Simulation summary

intermetallic Ti2RuPt5 (#55), neutral platinum-on-ruthenium antisite defect, relative to the pure elements, supercell of 32 atoms
functional: PET-OMat-S (machine-learned potential)
formation energy: -0.5 eV

HfO2 (hafnium oxide) (#137), (101) facet, 5.8 Å thin film
functional: r2SCAN+D3(BJ)-ATM
surface energy: 1.4 J/m2

HfPTe (#71)
functional: GGA-PBEsol
bulk modulus: 83 GPa

ordered BeZnS0.5Te1.5 (#115), neutral tellurium-on-beryllium antisite defect, 32 atoms per supercell
functional: r²SCAN
calculated widest gap near the Fermi level: 0.590 eV
calculated gap between filled and empty levels: 0.590 eV

intermetallic NbNi2 (#63), (110) facet, 7.7 Å thin film
functional: vdW-DF3-opt1
work function: 3.9 eV

intermetallic Ta3Pt (#223)
functional: GGA-PBEsol
shear modulus (Hill average): 101.3 GPa
Young's modulus (Hill average): 266.9 GPa
elastic constant C11: 461.1 GPa
elastic constant C12: 135.6 GPa
elastic constant C44: 72.99 GPa
Poisson's ratio (Hill average): 0.318

AuSn4Sb3 (gold tin antimonide) (#31), (010) facet, 8.0 Å thin film
functional: rMS-RPBEl
remark: doubtful: it includes the strain energy of another functional's geometry
surface energy: 0.3 J/m2

InCdBr3 (indium cadmium bromide) (#62)
functional: HSE06
calculated smallest direct gap: 2.877 eV